When the Ta$_{\mathrm{Hf}}$-Si$_{\mathrm{Hf}}$ complex in o-HfO$_{2}$ (space group No. 29) (charge -2, spin 1/2, about C1 symmetry, nucleus: Hf with 7 O at 2.03 to 2.25 Å, 3.48 Å from the atom with the most spin) is calculated with DD-PBE0 on HSE06 geometries (remark: the electron may be partly the host's own), the site spin magnetisation (Voronoi-cell integration) is 0.002 electrons.

We ran r²SCAN+rVV10 on the etch step (*N)2SiF2 + HF(g) → (*N)SiF3 + *NH (HF breaking the Si-N back bond; once the site has reacted with 1 HF) on a-Si$_{3}$N$_{4}$ (NH$_{2}$ areal density = 4.3 nm⁻², NH areal density = 4.3 nm⁻²) (site: Si, initial bonds: F 1.59 Å, F 1.61 Å, N 1.73 Å, N 1.75 Å, bond broken: 1.73 Å, cell area: 1.16 nm²) (remark: a proton is already shared or passed in the adsorbed state; one patch of a glass that a learned potential made; one site of one small amorphous model; the surface is metastable, as it has a lower form) and found that its ZPE correction to E$_{a}$ (adsorbed state → TS) is -0.02 eV and its ZPE correction to the reactant adsorption energy is 0.06 eV.

We ran rev-vdW-DF2 on SiH$_{2}$I$_{2}$* → SiH$_{2}$I* + I*, Co/Si-terminated CoSi(100), 3.2 Me-amd nm⁻² precoverage (1.56 nm² cell, Me-amd: N,N'-dimethylacetamidinate) (remark: this method missed its lab check on clean surfaces' barriers; the layer has a lower arrangement that the search missed; the saddle has no imaginary mode on a rigid slab; any barrier to entering the layer is left out; the saddle is mainly another motion than the bond's breaking) and found that its transition-state energy relative to the gas-phase reactant is -0.19 eV.

We ran BEEF-vdW on rev-vdW-DF2 geometries on an ordered monolayer of the carboxylic acid C7H5F9O2 (R-COOH → RCOO* + ½ H2, R = 1H,1H,2H,2H-perfluorohexyl) on pristine (111) facet of Ni (surface density 2.75 molecules per nm², 1 in each cell) (remark: this kind of calculation missed its lab check; such changes were mostly too negative) and found that its Φ$_{coated}$ − Φ$_{uncoated}$ is -0.35 eV.

When P diffusion along the Σ3(112)[1-10] symmetric tilt GB in fcc Ir is calculated with r2SCAN (remark: this method missed its lab check), the activation energy Q for diffusion parallel to [1-10], incl. any defect formation is 1.16 eV, the activation energy Q for diffusion parallel to [11-1], incl. any defect formation is 2.63 eV, the activation energy difference relative to bulk diffusion, along the easiest direction is -0.97 eV and the activation enthalpy of s·δ·D$_{gb}$ relative to volume diffusion, lowest-energy direction is -2.33 eV.

When an O atom (bonded to 3 In and 1 Ga; 3.72 Å from the defect) at an O vacancy holding one H (charge -1; as H on metal; the missing O was bonded to 2 In and 2 Ga; nearest metals Ga at 2.3 Å, In at 2.3 Å, Ga at 2.5 Å, In at 2.7 Å and Ga at 2.8 Å) in amorphous In-Ga oxide (In:Ga = 1:1) is calculated with LAK on r²SCAN geometries (remark: such values missed their lab check; a learned potential made the glass; it may ionize in a larger cell; metals trap two of the electrons, and in HSE06 such forms are almost never as stable as charge +1), the ¹⁷O quadrupole coupling C_Q (eQV_zz/h) is 2.38 MHz.

We ran r²SCAN+rVV10 on a bilayer of BiTeCl (Te-Bi-Cl from the bottom) on BiTeCl (Cl-Bi-Te from the bottom) with its upper layer shifted 1/6 of the cell's long diagonal from AcB BaC stacking (sites lettered from the bottom, anions in capitals, AcB CbA is at 1/3) (remark: not checked against measurements) and found that its energy relative to AcB CbA stacking is 55.52 meV per unit cell and its interlayer spacing d (between the facing atomic planes) is 3.817 Å.

We ran LC-ωPBE-D3(BJ)/SMD//B3LYP-D4 on NH$_{3}$-assisted hydrolysis of the Si–O bond in the silicon oxynitride cluster model Si(NH$_{2}$)$_{2}$(OH)-OSiH$_{3}$ in aqueous solution (explicit solvation by 3 further H2O, 1 mol dm⁻³ etchant, by an associative mechanism) (remark: this method missed its lab check) and found that its G$_{rel}$ of the product complex (25 °C, reference: infinitely separated reactants) is 33.4 kJ mol⁻¹.

When Ga on W's site in WSi2 (space group I4/mmm) is calculated with optB86b-vdW on r²SCAN geometries (remark: not checked against measurements; may not be converged with the cell's size), the solution energy of Ga relative to bulk Ga and bulk W is 4.23 eV.

When an O atom (bonded to 3 Ga; 2.77 Å from the defect) at interstitial H (charge +1; as a hydroxyl; nearest metals Ga at 2.2 Å, Ga at 2.4 Å, Ga at 2.5 Å, In at 2.9 Å and Ga at 3.3 Å) in indium gallium oxide (amorphous, 1 In per 2 Ga) is calculated with HSE06 on r²SCAN geometries (remark: such values missed their lab check; a learned potential made the glass), the ¹⁷O quadrupole coupling C_Q (eQV_zz/h) is 6.85 MHz.

We ran HSE06 ΔSCF on r²SCAN geometries on B on Be's site next to Li on Be's site in wurtzite BeO (space group P63mc) (charge 0, atom: Li with 4 O at 1.80 to 1.86 Å, part of the defect) (remark: such values missed their lab check, which had only other elements) and found that its Li 1s core-level binding energy shift relative to substitutional Li on the Be site in charge state -1 is 0.80 eV.

We ran PBEsol on HSE06 geometries on Co on Ti's site in anatase TiO2 (space group I41/amd) (charge 0, spin 1/2, about C2v symmetry, nucleus: Co with 6 O at 1.77 to 1.92 Å, part of the defect and with the most spin) (remark: a lower, rearranged state exists) and found that its site spin magnetisation (Voronoi-cell integration) is 0.716 electrons.